PET-OMat-S (machine-learned potential) predicts that Ni5PbAs [P4/mmm] has a shear modulus (Hill average) of 47.86 GPa, a Young's modulus (Hill average) of 129.5 GPa, an elastic constant C11 of 200.6 GPa, an elastic constant C12 of 120.3 GPa, an elastic constant C13 of 118.6 GPa and an elastic constant C33 of 202.0 GPa.
SevenNet-l3i5 (machine-learned potential) predicts that Cu2CdSiSeS3 [P1] has a shear modulus (Hill average) of 22.17 GPa, a Young's modulus (Hill average) of 59.84 GPa, a Poisson's ratio (Hill average) of 0.350, a longitudinal speed of sound in a polycrystal of 4.628 km/s, a transverse speed of sound in a polycrystal of 2.223 km/s and an elastic Debye temperature of 271.9 K.
PET-OMat-S (machine-learned potential) predicts that CsScMnI6 [P312] has a shear modulus (Hill average) of 4.46 GPa, a Young's modulus (Hill average) of 11.67 GPa, an elastic constant C11 of 21.05 GPa, an elastic constant C12 of 8.55 GPa, an elastic constant C13 of 6.81 GPa and an elastic constant C33 of 10.63 GPa.
PET-OMAD-S (machine-learned potential) gives HfWAg [P4/nmm] a shear modulus (Hill average) of 65.63 GPa, a Young's modulus (Hill average) of 173.6 GPa, an elastic constant C11 of 244.6 GPa, an elastic constant C12 of 137.4 GPa, an elastic constant C13 of 136.1 GPa and an elastic constant C33 of 180.5 GPa.